trigonal Zn3S2Se [P3m1], neutral V_S (site 1 of 2), 24-atom supercell | PBEsol | mean radial displacement of the defect's first coordination shell (positive outward) -0.195 Å | largest displacement of a host atom 0.616 Å
tetragonal Ba2TiTaO6 [P4/mmm], neutral V_Ba, 30-atom supercell | PBEsol | mean radial displacement of the defect's first coordination shell (positive outward) 0.036 Å | largest displacement of a host atom 0.157 Å
hexagonal MoSSe [P-6m2], neutral V_S, 24-atom supercell | rev-vdW-DF2 | mean radial displacement of the defect's first coordination shell (positive outward) -0.018 Å | largest displacement of a host atom 0.049 Å
rhombohedral PdZnAl4 [R-3m], neutral V_Pd, 24-atom supercell | PBEsol | mean radial displacement of the defect's first coordination shell (positive outward) -0.075 Å | largest displacement of a host atom 0.189 Å
Hf2SSe2Te [P3m1], neutral Se-on-S antisite, 24-atom cell | r2SCAN+D3(BJ) | mean radial displacement of the defect's first coordination shell (positive outward) 0.037 Å | largest displacement of a host atom 0.049 Å
rhombohedral Rb2Zr3OF12 [R-3m], neutral V_Rb (site 3 of 3), 36-atom supercell | PBEsol | mean radial displacement of the defect's first coordination shell (positive outward) 0.077 Å | largest displacement of a host atom 0.517 Å
cubic PdTe2 [Pa-3], neutral V_Te, 24-atom supercell | PBE | mean radial displacement of the defect's first coordination shell (positive outward) 0.005 Å | largest displacement of a host atom 0.213 Å
RuAl [R-3m], neutral Ru-on-Al antisite, under +1% of biaxial strain in the (111) plane, 32-atom cell | PBEsol | mean radial displacement of the defect's first coordination shell (positive outward) -0.006 Å | largest displacement of a host atom 0.021 Å
orthorhombic Ti3Ta2Si3 [Ama2], neutral Ti_Ta (15-fold site), 32-atom supercell | PBEsol | mean radial displacement of the defect's first coordination shell (positive outward) 0.000 Å | largest displacement of a host atom 0.039 Å
SnSiO4 [Cmmm], neutral O vacancy (4-fold site), 24-atom cell | PBEsol | mean radial displacement of the defect's first coordination shell (positive outward) -0.217 Å | largest displacement of a host atom 0.830 Å
CaMn2Sb2 [P-3m1], neutral Ca-on-Sb antisite, under -2.4% of biaxial strain in the (0001) plane (on the ordered crystal's own axes), 30-atom cell | PBEsol | mean radial displacement of the defect's first coordination shell (positive outward) -0.313 Å | largest displacement of a host atom 0.569 Å
monoclinic ordered WSe1.75Te0.25 [Cm], neutral V_W (site 4 of 4), 24-atom supercell | PBE+D3(BJ) | mean radial displacement of the defect's first coordination shell (positive outward) -0.065 Å | largest displacement of a host atom 0.397 Å
rhombohedral Lu2IrAgBi2 [R3m], neutral V_Ir, 24-atom supercell | PBEsol | mean radial displacement of the defect's first coordination shell (positive outward) -0.043 Å | largest displacement of a host atom 0.163 Å
Zr6AlSn [Pm-3], neutral Zr vacancy, 32-atom cell | r2SCAN | mean radial displacement of the defect's first coordination shell (positive outward) -0.006 Å | largest displacement of a host atom 0.252 Å
rhombohedral CoNiSi4 [R-3m], neutral Si_Co, 24-atom supercell | r2SCAN | mean radial displacement of the defect's first coordination shell (positive outward) 0.110 Å | largest displacement of a host atom 0.118 Å
Mo2SSeTe2 [P3m1], neutral Se-on-Te antisite (site 2 of 2), 24-atom cell | PBE+D3(BJ) | mean radial displacement of the defect's first coordination shell (positive outward) -0.034 Å | largest displacement of a host atom 0.034 Å